* wurtzite GaN, gallium-site vacancy complexed with substitutional oxygen on the nitrogen site (VGa–ON), charge 0, spin 1, about Cs symmetry, nucleus: Ga with 4 N at 1.93 to 1.94 Å, 1.93 Å from the atom with the most spin, mean of 2 alike: hybrid DFT (HSE06) (remark: the ground state is unsure; the isotropic part lacks core polarization) principal ⁶⁹Ga hyperfine value (smallest in size) -44.7 MHz, principal ⁶⁹Ga hyperfine value (middle in size) -49.6 MHz, principal ⁶⁹Ga hyperfine value (largest in size) -51.0 MHz
* cubic GaAs, arsenic-site vacancy (VAs), charge 0, spin 1/2, about Cs symmetry, nucleus: Ga with 4 As at 2.45 to 2.46 Å, 4.13 Å from the atom with the most spin: hybrid DFT (HSE06) (remark: this charge is never the stable one; the isotropic part lacks core polarization) principal ⁶⁹Ga hyperfine value (smallest in size) 107 MHz, principal ⁶⁹Ga hyperfine value (middle in size) 109 MHz, principal ⁶⁹Ga hyperfine value (largest in size) 124 MHz